Relaxed structures from a DFT study of Zn on Mg's site in MgO (Fm-3m)

They can include metastable forms, forms that only their symmetry keeps from distorting, and reference structures, such as a clean host or a free molecule. Many lattices were held, and may come from another functional. Learned potentials proposed many of the starting structures, and made any amorphous part.

A supercell with the defect (79 Mg, 80 O and 1 Zn atoms, charge +1, net moment 1 μB), relaxed in HSE06:
160
Lattice="4.2038 8.4076 -8.4076 8.4076 8.4076 4.2038 8.4076 -8.4076 4.2038" pbc="T T T"
Mg 4.204 6.269 -6.313
O 6.299 6.31 -6.314
Mg 6.33 8.408 -6.303
O 8.413 2.096 -4.202
Mg 10.509 2.126 -4.203
O 2.102 4.204 -4.204
Mg 4.203 4.199 -4.203
O 6.304 4.205 -4.205
Mg 8.406 4.208 -4.205
O 10.509 4.211 -4.204
O 4.205 6.322 -4.218
Mg 6.305 6.303 -4.208
O 8.403 6.31 -4.209
Mg 10.507 6.311 -4.206
O 6.288 8.408 -4.219
Mg 8.409 8.408 -4.209
O 10.507 8.408 -4.208
O 8.403 10.506 -4.209
Mg 10.507 10.504 -4.206
O 10.509 12.604 -4.204
O 12.611 0 -2.18
Mg 6.306 0 -2.102
O 8.412 0 -2.111
Mg 10.485 0 -2.098
O 2.095 2.098 -2.095
Mg 4.205 2.106 -2.101
O 6.306 2.102 -2.102
Mg 8.406 2.106 -2.103
O 10.517 2.098 -2.109
Mg 12.611 2.139 -2.109
O 14.706 2.097 -2.11
O 4.204 4.207 -2.103
Mg 6.306 4.205 -2.102
O 8.408 4.207 -2.101
Mg 10.507 4.212 -2.101
O 12.61 4.212 -2.102
Mg 14.716 4.212 -2.101
O 6.306 6.31 -2.102
Mg 8.406 6.303 -2.11
O 10.504 6.311 -2.099
Mg 12.609 6.312 -2.099
O 14.714 6.309 -2.098
Mg 16.814 6.303 -2.1
Mg 6.306 8.408 -2.102
O 8.402 8.408 -2.112
Mg 10.511 8.408 -2.109
O 12.606 8.408 -2.097
Mg 14.708 8.408 -2.101
O 16.819 8.408 -2.091
Mg 8.406 10.512 -2.11
O 10.504 10.505 -2.099
Mg 12.609 10.504 -2.099
O 14.714 10.506 -2.098
Mg 16.814 10.512 -2.099
Mg 10.507 12.603 -2.101
O 12.61 12.603 -2.101
Mg 14.716 12.603 -2.101
Mg 8.408 8.408 -0.053
Mg 6.31 -2.104 -0.002
O 8.412 -2.099 -0.005
Mg 10.51 -2.104 -0.003
O 2.074 0 0
Mg 4.239 0 -0.001
O 6.312 0 -0.003
Mg 8.408 0 -0.001
O 10.529 0 -0.014
Mg 2.103 2.126 0
O 4.198 2.096 -0.001
Mg 6.31 2.104 -0.002
O 8.412 2.099 -0.005
Mg 10.51 2.104 -0.003
O 12.612 2.086 -0.014
Mg 14.713 2.105 -0.004
Mg 4.206 4.208 0.001
O 6.307 4.205 0.001
Mg 8.408 4.199 -0.001
O 10.509 4.204 0
Mg 12.611 4.208 0.001
O 14.711 4.202 -0.001
Mg 16.813 4.2 -0.001
Mg 6.306 6.303 0.004
O 8.406 6.321 0.014
Mg 10.509 6.304 0.002
O 12.606 6.309 0.005
Mg 14.708 6.304 0.001
O 16.821 6.312 0.001
Mg 18.916 6.282 0
O 10.49 8.408 0.014
Mg 12.611 8.408 0.001
O 14.707 8.408 0.003
Mg 16.78 8.408 0.001
O 18.945 8.408 0.001
Mg 10.509 10.511 0.003
O 12.606 10.506 0.005
Mg 14.708 10.511 0.001
Mg 12.611 0 0.056
O 4.204 -4.204 2.102
Mg 6.303 -4.196 2.101
O 8.409 -4.196 2.101
Mg 10.512 -4.196 2.101
Mg 4.205 -2.105 2.099
O 6.305 -2.099 2.098
Mg 8.409 -2.096 2.099
O 10.515 -2.097 2.099
Mg 12.613 -2.105 2.11
O 4.2 0 2.091
Mg 6.311 0 2.101
O 8.413 0 2.097
Mg 10.508 0 2.109
O 12.616 0 2.112
Mg 4.205 2.105 2.099
O 6.305 2.099 2.098
Mg 8.409 2.096 2.099
O 10.515 2.097 2.099
Mg 12.613 2.105 2.11
O 14.713 2.097 2.102
O 4.204 4.204 2.102
Mg 6.303 4.196 2.101
O 8.409 4.196 2.101
Mg 10.512 4.196 2.101
O 12.611 4.2 2.101
Mg 14.713 4.202 2.102
O 16.815 4.2 2.103
O 6.313 6.31 2.11
Mg 8.408 6.27 2.109
O 10.502 6.309 2.109
Mg 12.613 6.301 2.103
O 14.713 6.305 2.102
Mg 16.814 6.301 2.101
O 18.924 6.31 2.095
Mg 10.533 8.408 2.098
O 12.607 8.407 2.111
O 8.408 8.407 2.178
O 8.408 -6.279 4.204
Mg 8.408 -4.174 4.204
O 10.51 -4.197 4.204
O 8.408 -2.095 4.204
Mg 10.511 -2.097 4.206
O 12.616 -2.098 4.209
Mg 8.408 0 4.204
O 10.512 0 4.208
Mg 12.61 0 4.209
O 14.731 0 4.219
O 8.408 2.095 4.204
Mg 10.511 2.096 4.206
O 12.616 2.098 4.209
Mg 14.714 2.105 4.208
O 16.814 2.087 4.218
Mg 8.408 4.174 4.204
O 10.51 4.196 4.204
Mg 12.613 4.2 4.205
O 14.715 4.203 4.205
Mg 16.816 4.208 4.203
O 8.408 6.279 4.204
Mg 10.51 6.282 4.203
O 12.605 6.311 4.202
Zn 8.408 8.408 4.202
Mg 14.689 0 6.303
O 14.72 2.098 6.313
Mg 16.815 2.138 6.313
